{"compound": "(2×1)-reconstructed Si(100) carrying one H on every dimer atom", "system": "etch step (*Si)Si(OH)3 + H2O(g) + NH3(g) → *SiH + NH3(g) + Si(OH)4(g) (H2O breaking the last Si-Si back bond, with NH3 as the proton's relay; once the site has reacted with 2 H2O), periodic surface cell, 1.18 nm² in area", "method": "transition-state theory on rev-vdW-DF2//r2SCAN+rVV10", "remark": "r2SCAN+rVV10 missed its lab check on barriers", "log10 of the unimolecular rate constant in s⁻¹ at 25 °C, adsorbed state to transition state": 1.1, "log10 of the unimolecular rate constant in s⁻¹ at 250 °C, adsorbed state to transition state": 5.5, "log10 of the unimolecular rate constant in s⁻¹ at 600 °C, adsorbed state to transition state": 7.9}